Computed values

compound	theory	remark	result
an O vacancy holding one H in amorphous In-Si oxide (In:Si = 14:1)	DD-PBE0	a learned potential made the glass; not checked against measurements; in r2SCAN it would probably ionise first at some sites	σ(Em,min) over sites, metal-bound H → OH, q = +1 0.23 eV; standard deviation of the easiest single hop's barrier height over sites, for H hopping from metal to metal in charge state +1 0.28 eV
O_i in a-In-Ga-Zn-O (In:Ga:Zn = 1:3:6)	r2SCAN	a learned potential made the glass; not checked against measurements; it may sooner change its charge at some sites; a lower hop is often missed	standard deviation over sites of the lowest single-hop barrier (charge -2, the spare oxide ion moves on) 0.33 eV